Simulation summary

crystal	symmetry	method	result
Cs2LiPS4	Fddd	r²SCAN+rVV10	hole mass (along b) 2.0 m_e; hole mass (along a) 2.0 m_e; hole mass (along c) 8.6 m_e
Na2HPO3·5H2O	No. 31	r²SCAN+rVV10	hole mass (along a) 23 m_e; hole mass (along b) 27 m_e